Calculated properties

PBEsol on HSE06 geometries gives hydrogen in an interstitial position in diamond cubic silicon [Fd-3m, #227] (charge 0, spin 1/2, about D3d symmetry, nucleus: Si with 4 Si at 2.36 Å, 6.64 Å from the atom with the most spin, mean of 2 alike) (remark: this charge is never the stable one; probably depends on the cell's size) a Voronoi atomic spin population ρ of 0.001 electrons.
HSE06 hybrid DFT predicts that a boron-for-carbon substitution paired with fluorine in an interstitial position in 4H-silicon carbide (4H polytype, charge +1, spin 1/2, on the quasi-cubic site of C, about Cs symmetry, nucleus: F with 1 B at 1.43 Å and 1 Si at 1.68 Å, part of the defect, 1.43 Å from the atom with the most spin) has a Voronoi atomic spin population ρ of 0.049 electrons, a s-orbital spin population in the atom's PAW sphere of 0.002 electrons and a spin-up minus spin-down p occupation in the atom's PAW sphere of 0.030 electrons.